| Compound | Space group | Case | Theory | Result |
|---|---|---|---|---|
| Si3N4 | - | (0001) film, about 7 Å thick, with As for the outermost N | DFT-PBEsol | average nearest-neighbor distance 1.789 angstrom; thickness between the outermost atoms 8.262 angstrom; shortest interatomic distance between a substituted site and the remainder of the film 2.813 angstrom |
| Ti5Si3 | P6_3/mcm | point defect Ge_Si, 1 in 12 | DFT-PBEsol | density of states within about 0.4 eV of the Fermi energy 0.690 states/eV per atom |
| (11-20) CdZn3S2Se2 surface | P3m1 | 10.0 Å film | DFT-PBE | calculated min. direct gap 1.705 eV |
| Heusler Co2MnGa | Fm-3m | (110) surface, 8.0 Å film | DFT-PBEsol | net magnetization 1.08 μB per atom |